Calculated properties

Heusler Rh₂MnSn [Fm3̄m, no. 225], (1 1 0) surface, outermost layer Rh₂MnSn, subsurface Rh₂MnSn by r2SCAN => outer atoms move out from slab middle (Rh) -0.15 Å, outer atoms move out from slab middle (Mn) 0.04 Å, outer atoms move out from slab middle (Sn) 0.15 Å
Ba3AlAs3 [Cmce], (001) surface, ending in Ba over 2 Ba by r²SCAN+rVV10 => outer atoms move out from slab middle (Ba) 0.02 Å
monoclinic titanium triselenide (TiSe₃) [P2₁/m, no. 11], (0 0 1) surface, outermost layer 2 Se, subsurface Ti by r²SCAN+rVV10 => outer atoms move out from slab middle (Se) 0.01 Å
cubic YPd₂Sb [Fm3̄m, no. 225], (1 1 0) surface, outermost layer YPd₂Sb, subsurface YPd₂Sb by r2SCAN => outer atoms move out from slab middle (Y) 0.21 Å, outer atoms move out from slab middle (Pd) -0.21 Å, outer atoms move out from slab middle (Sb) -0.03 Å
triclinic NaYbP₂S₆ [P1̄, no. 2], (0 0 1) surface, outermost layer S (out of PS), subsurface S and P by r²SCAN+rVV10 => outer atoms move out from slab middle (S) -0.74 Å
orthorhombic Ti₃Sn [Cmcm, no. 63], (0 1 0) surface, outermost layer Sn, subsurface Ti by r2SCAN => outer atoms move out from slab middle (Sn) 0.07 Å
tetragonal In₂BiSb [I4̄2d, no. 122], (0 0 1) surface, outermost layer a half layer of In, subsurface BiSb by r²SCAN+rVV10 => outer atoms move out from slab middle (In) -1.45 Å
clinopyroxene CaMgGe₂O₆, (1 1 0) surface, outermost layer O, subsurface Mg by r2SCAN => outer atoms move out from slab middle (O) 0.04 Å
cubic HoPdBi [F4̄3m, no. 216], (1 0 0) surface, outermost layer a half layer of Pd, subsurface HoBi by r2SCAN => outer atoms move out from slab middle (Pd) -0.42 Å
orthorhombic VCr₂Ga [Ama2, no. 40], (1 0 0) surface, outermost layer a half layer of Cr, subsurface VCrGa, pattern: 2 of 2 that end so by r2SCAN => outer atoms move out from slab middle (Cr) -0.05 Å
tetragonal CaMg₄Sn₂ [P4₂/mnm, no. 136], (2 1 1) surface, outermost layer Mg, subsurface MgSn by r2SCAN => outer atoms move out from slab middle (Mg) 0.06 Å
monoclinic Ag₂RuO₂F₄ [C2/m, no. 12], (2 0 1̄) surface, outermost layer 2 F, subsurface Ag by r²SCAN+rVV10 => outer atoms move out from slab middle (F) 0.01 Å
orthorhombic Nb₂Pt₃ [Immm, no. 71], (1 1 0) surface, outermost layer Nb₂Pt₃, subsurface Nb₂Pt₃ by r2SCAN => outer atoms move out from slab middle (Nb) -0.07 Å, outer atoms move out from slab middle (Pt) -0.03 Å
Mg2NiTa2O8 [C2/c], (110) surface, ending in O over O by r²SCAN+U => outer atoms move out from slab middle (O) 0.03 Å
tetragonal Au₄Ga₃ [I4/mmm, no. 139], (0 0 1) surface, outermost layer Ga, subsurface Au by r2SCAN => outer atoms move out from slab middle (Ga) 0.08 Å
Ba2FeNi2N2 [Cmce], (110) surface, ending in BaNi over N by r2SCAN => outer atoms move out from slab middle (Ba) 0.25 Å, outer atoms move out from slab middle (Ni) -0.15 Å
monoclinic Mg₄Ag₂In₅ [P2/m, no. 10], (1 0 1̄) surface, outermost layer In, subsurface Mg by r2SCAN => outer atoms move out from slab middle (In) 0.09 Å
cubic neptunium dihydride (NpH₂) [Fm3̄m, no. 225], (1 1 0) surface, outermost layer a half layer of NpH₂, subsurface NpH₂ by r2SCAN => outer atoms move out from slab middle (Np) -0.11 Å, outer atoms move out from slab middle (H) 0.09 Å
orthorhombic BaTeSe₃ [Pnma, no. 62], (0 0 1) surface, outermost layer Se, subsurface Ba by r²SCAN+rVV10 => outer atoms move out from slab middle (Se) 0.03 Å
rhombohedral SrZrAs₂ [R3̄m, no. 166], (101̄1) surface, outermost layer a half layer of Sr, subsurface As by r²SCAN+rVV10 => outer atoms move out from slab middle (Sr) 0.02 Å
Ba2MgGa3Al4 [P-4m2], (112) surface, ending in GaAl over Ba2MgGaAl2 by r2SCAN => outer atoms move out from slab middle (Al) -0.09 Å, outer atoms move out from slab middle (Ga) -0.37 Å
tetragonal LaPdSiN [P4/nmm, no. 129], (0 0 1) surface, outermost layer N, subsurface La by r2SCAN => outer atoms move out from slab middle (N) -0.02 Å
Sc6InS3 [P21/m], (100) surface, ending in In over Sc by r2SCAN => outer atoms move out from slab middle (In) -0.18 Å
RbY(SeO3)Cl2 [P-1], (010) surface, ending in O over Cl by r2SCAN => outer atoms move out from slab middle (O) 0.04 Å
HfV2 [I4122], (110) surface, ending in half a plane of Hf over 2 V by r2SCAN => outer atoms move out from slab middle (Hf) -0.29 Å
cubic Y₆In₂N [Fm3̄m, no. 225], (1 1 0) surface, outermost layer 2 Y, subsurface Y₂In₂N by r2SCAN => outer atoms move out from slab middle (Y) -0.04 Å
orthorhombic SrGeOSe₂ [P2₁2₁2₁, no. 19], (0 0 1) surface, outermost layer Se, subsurface Sr by r2SCAN => outer atoms move out from slab middle (Se) -0.03 Å
monoclinic Ba₈RhPtAu₂ [P2/m, no. 10], (1 0 1̄) surface, outermost layer 2 Ba, subsurface 2 Ba and RhPtAu₂ by r2SCAN => outer atoms move out from slab middle (Ba) -0.11 Å
monazite-type LaAsO4 [P21/c], (001) surface, ending in O over 2 O by r2SCAN => outer atoms move out from slab middle (O) -0.07 Å
rhombohedral In₆SbO₁₂ [R3̄, no. 148], (0001) surface, outermost layer 3 O, subsurface 3 O and 3 In by r2SCAN => outer atoms move out from slab middle (O) 0.00 Å
monoclinic AgPtTeO₆ [C2/c, no. 15], (0 0 1) surface, outermost layer a half layer of Ag, subsurface 3 O by r2SCAN => outer atoms move out from slab middle (Ag) -0.36 Å
CoGa2Se4 [I-4], (001) surface, ending in half a plane of Ga over 2 Se by r2SCAN => outer atoms move out from slab middle (Ga) -1.47 Å